Simulation summary

rSCAN predicts that In3AlP3Sb (Pm, monoclinic) (remark: doubtful: it includes the strain energy of another functional's geometry) has an excess enthalpy over a mechanical mixture of Pmm2 In4P3Sb and Pmm2 Al4P3Sb of 6.780 meV/atom.